Simulation summary

When an O atom (bonded to 2 In and 1 Zn at 1.98 to 2.14 Å) in InGaZnO4 in the amorphous phase (defect-free, quenched sample 1) is calculated with r2SCAN meta-GGA (remark: such values missed their lab check; a learned potential made the glass), the electric quadrupole coupling constant C_Q of the O-17 nucleus is 3.68 MHz and the EFG asymmetry parameter η is 0.76.